Simulation summary

Crystal & System & Functional & Remark & ²H quadrupolar coupling constant (C_Q) [MHz] & Electric-field-gradient (EFG) asymmetry η \\
\hline
amorphous InGaZnO4 of low density (5.24 g/cm³) & H atom (of a hydroxyl; nearest O at 0.967 and 2.83 Å; its O has Zn at 2.15 Å (which has 5 O), In at 2.21 Å (6 O), In at 2.31 Å (5 O)) at interstitial H (charge -1; as a hydroxyl; nearest metals Zn at 2.6 Å, In at 2.7 Å, In at 2.7 Å, Ga at 3.0 Å and Ga at 3.3 Å) & HSE06 on r²SCAN geometries & such values missed their lab check, which had only other elements; a learned potential made the glass; metals trap two of the electrons, and in HSE06 such forms are almost never as stable as charge +1; includes a lasting rearrangement of the glass & 0.305 & 0.02 \\
In-Zn-O in the amorphous phase (In:Zn at. ratio 1:3) & H atom (of a hydroxyl; nearest O at 1.015 and 1.55 Å; its O has Zn at 1.94 Å (which has 4 O), Zn at 1.97 Å (4 O), Zn at 2.09 Å (4 O)) at interstitial H (charge +1; as a hydroxyl; nearest metals Zn at 2.4 Å, Zn at 2.5 Å, Zn at 2.5 Å, Zn at 2.5 Å and In at 2.6 Å) & LAK on r²SCAN geometries & such values missed their lab check, which had only other elements; a learned potential made the glass & 0.152 & 0.06 \\